## ScIn2N3 (Immm)
HSE06 results
computed band gap Eg: 1.92 eV

## layered lithium cobaltate (R-3m)
mBJ results
computed band gap Eg: 3.86 eV